* SrPt4In (space group F-43m): r2SCAN meta-GGA density of states at the Fermi level with spin-orbit coupling 0.35 per eV per atom
* Pd5NiAs (space group P4/mmm, no. 123): r2SCAN meta-GGA plasma energy 3.45 eV, RMS Fermi velocity 4.51 ×10⁵ m/s, interconnect figure of merit ρλ 20.2 ×10⁻¹⁶ Ω m², minimum plasma frequency 3.33 eV, Drude plasma energy (maximum over directions) 3.51 eV, ρ_0λ along the best axis 19.9 ×10⁻¹⁶ Ω m²
* BaSi2O5 (space group Pnma): r2SCAN meta-GGA mean Bader effective charge Q_B of Ba 1.69 e, mean Bader effective charge Q_B of Si 3.33 e, mean Bader effective charge Q_B of O -1.67 e
* PdIr3Ti4 (space group Pmma, no. 51): r2SCAN meta-GGA ε_2 at 3 eV excluding the intraband (Drude) term 20, ε_2 at 5 eV excluding the intraband (Drude) term 13
* InAg2BaTe4 (space group I-42m, no. 121): r²SCAN+rVV10 reflection dip wavelength λ_dip 440 nm, dip reflectance 32 %
* Ba4MgGe2N6 (space group Fddd): r2SCAN meta-GGA C11 196 GPa, C12 31.8 GPa, C13 31.1 GPa, C22 111 GPa, C23 53.2 GPa, C33 141 GPa
* Al3Sc3C2O5 (space group P6_3/mmc, no. 194): r2SCAN meta-GGA mean Bader effective charge Q_B of Sc 2.01 e, mean Bader effective charge Q_B of Al 2.46 e, mean Bader effective charge Q_B of C -2.81 e, mean Bader effective charge Q_B of O -1.56 e
* YLa2CaSb4 (space group P2/m, no. 10): r²SCAN+rVV10 volume-normalized absorption cross section of a small nanosphere in water (400–700 nm) 13 μm²/μm³, volume-normalized absorption cross section of a small nanosphere in water (700–1350 nm) 9.8 μm²/μm³
* SnInSc (space group P2_1/c, no. 14): r2SCAN meta-GGA volume-normalized absorption cross section of a small nanosphere in water (400–700 nm) 11 μm²/μm³, volume-normalized absorption cross section of a small nanosphere in water (700–1350 nm) 3.6 μm²/μm³
* BiCa4SbI2 (space group P2/m, no. 10): r²SCAN shifted to the HSE06 gap+SOC theoretical onset energy in excess of the band gap E_g 0.51 eV, direct-transition absorption onset at α = 10 × 10⁴ cm⁻¹ 2.31 eV, direct optical absorption coefficient α at λ = 589 nm 5.7 per μm, maximum theoretical PV efficiency for a 0.5-micrometer-thick absorber (direct absorption only) 20.1 %
* AlPdNiZr (space group P-3m1, no. 164): r2SCAN meta-GGA G-modulus 56.1 GPa, E-modulus 151 GPa, Poisson ratio 0.34, density 7.44 g cm⁻³, bulk modulus B 158 GPa, universal anisotropy index A^U 0.27
* Pb9K4 (space group P2_1/m, no. 11): r²SCAN shifted to the HSE06 gap n(589 nm) nearly ⊥ ab 3.81, refractive index n along [010] at λ = 589 nm 4.25, n(589 nm) at 7° from the a axis 4.33
* Fe7Ti4Ge6 (space group Im-3m, no. 229): r2SCAN meta-GGA minimum iron–germanium bond distance d_min 2.38 Å, minimum titanium–iron bond distance d_min 2.74 Å
* Ta2Sr2O5N (space group P4/mmm, no. 123): r2SCAN meta-GGA minimum tantalum–nitrogen bond distance d_min 1.98 Å, minimum tantalum–oxygen bond distance d_min 2.01 Å, minimum strontium–oxygen bond distance d_min 2.81 Å, minimum strontium–nitrogen bond distance d_min 2.84 Å
* Al4Y4O11 (space group P1, no. 1): r2SCAN meta-GGA effective electron mass at 36° to the b* axis 1.4 m_e, effective mass of conduction electrons along a direction inclined 29° to the reciprocal lattice vector a* 2.5 m_e, effective electron mass at 42° to the c direction 4.1 m_e
* VBaNa2Se4 (space group I-42m, no. 121): HSE06 hybrid DFT theoretical min. direct gap 1.57 eV